Task: estimate the HISS result for the (110) facet of HfPdCu in I4mm (14.3 Å film).
Answer: work function φ 4.43 eV

Q: What does DFT-HSE06 give for the (010) surface of CrPdAs in Pnma (3.8 Å film)?
A: The computed band gap is 0.00 eV.

Task: estimate the HSE12s result for NiSi2 in Fm-3m.
Answer: density of states N(E) averaged over approximately E_F ± 0.4 eV 0.254 states/eV per atom

Task: estimate the EV93 result for NaLi2LaBi2 in C2/m.
Answer: computed widest band gap in the vicinity of the Fermi level 0.323 eV and computed ε(lowest unoccupied) − ε(highest occupied) 0.323 eV

Task: estimate the OFR2 result for a neutral potassium self-interstitial in KAgZrF6 in P312 (27-atom cell, from the pure elements) (remark: doubtful: it includes the strain energy of another functional's geometry).
Answer: formation energy E_f -2.07 eV

Task: estimate the DFT-PBEsol result for zirconium tungstate in C2/m.
Answer: isotropic shear modulus μ (Hill approximation) 22.63 GPa, aggregate Young's modulus Y (VRH) 53.14 GPa, maximum phonon frequency at Γ (simulation cell) 1016 cm^-1, median optical transition energy 6.597 eV, ν_VRH 0.174 and longitudinal sound velocity v_l (polycrystalline) 3.315 km s⁻¹

Task: estimate the DFT-HSE06 result for Mn substituting for Nb (site 3 of 3) in TaNb5Mo6 in C2/m (1 in 10) (remark: doubtful: it includes the strain energy of another functional's geometry).
Answer: energy of substitution 2.72 eV

Task: estimate the PBEsol+DMFT result for CoCu6Al in Pmmm.
Answer: long-time d-shell moment in the paramagnet (maximum over sites) 0.955 μB and largest unscreened (instantaneous) d-shell local moment 1.598 μB

Q: What does DFT-PBEsol give for rhenium incorporated on the zinc sublattice in LiNbO3-type zinc metatitanate (1 in 8)?
A: The M_tot per cell is 0.997 μB.

Q: What does r2SCAN+D3(BJ) give for vanadium incorporated on the platinum sublattice in 1T-platinum disulfide (11.1% V) (remark: doubtful: the moment doesn't fit the electron count, so bands are partly filled on this k-mesh)?
A: The M_tot per cell is 1.516 μB and the maximum site-projected spin moment is 1.530 μB.

Task: estimate the DFT-PBEsol result for MnCoCdSi in P4mm.
Answer: formation energy -0.18 eV/atom

Q: What does DFT-r2SCAN give for a neutral O interstitial in Sc4O in Pm-3m (35-atom cell)?
A: The largest displacement magnitude among host-lattice atoms is 0.110 angstrom.

Task: estimate the AM05 result for NaCu4SeS3 in P3m1 (remark: doubtful: it includes the strain energy of another functional's geometry).
Answer: formation energy referenced to the P-3m1 phases of NaCu4S4 and NaCu4Se4 -5.625 meV/atom

Task: estimate the rev-vdW-DF2 result for In2Ga2Se3Te in Pm.
Answer: isotropic shear modulus μ (Hill approximation) 15.17 GPa, aggregate Young's modulus Y (VRH) 37.75 GPa and ν_VRH 0.244

Task: estimate the PBEsol+DMFT result for Nb3Te in Pm-3n.
Answer: long-time d-shell moment in the paramagnet (maximum over sites) 0.061 μB and largest unscreened (instantaneous) d-shell local moment 1.736 μB

Task: estimate the DFT-r2SCAN result for the (010) facet of In3GaPAs3 in Cm (8.4 Å film).
Answer: electron affinity χ 3.87 eV